Calculated properties

* Hf1 Mg1 Ti3 Zr3 (space group P3m1): DFT (r2SCAN) mean density of states in a window of roughly ±0.4 eV centred on EF 1.057 states/eV per atom
* Cr2 P1 Pt1 W1 (space group P4/mmm): DFT (LDA) mean density of states in a window of roughly ±0.4 eV centred on EF 1.316 states/eV per atom, maximum site-projected spin moment 1.828 μ_B
* tetragonal trinickel phosphide: DFT-PBEsol mean density of states in a window of roughly ±0.4 eV centred on EF 0.647 states/eV per atom
* As1 Cr1 S2 (space group C2/m): hybrid DFT (HSE06) mean density of states in a window of roughly ±0.4 eV centred on EF 0.156 states/eV per atom, maximum site-projected spin moment 2.886 μ_B
* Cu5 Ni5 Pt1 W1 (space group Cm), under 10 GPa pressure: DFT-PBEsol mean density of states in a window of roughly ±0.4 eV centred on EF 0.585 states/eV per atom
* ordered Zr0.75Ti0.25Sb (space group P-6m2), P-6m2 chemical order, 50% hetero-pairs: r²SCAN+SOC mean density of states in a window of roughly ±0.4 eV centred on EF 0.555 states/eV per atom
* Fe2 Ge1 Sb1 Zr2 (space group I-42d), ferromagnetic (001) sheets with alternating magnetization: DFT (r2SCAN) mean density of states in a window of roughly ±0.4 eV centred on EF 0.470 states/eV per atom, maximum site-projected spin moment 1.922 μ_B, relative energy vs. the run started from ferromagnetic order 33.62 meV per Fe atom
* CuAlF6 (space group P3): DFT (r2SCAN) mean density of states in a window of roughly ±0.4 eV centred on EF 0.210 states/eV per atom, spin polarization ratio near the Fermi energy -2.32 %, maximum site-projected spin moment 1.208 μ_B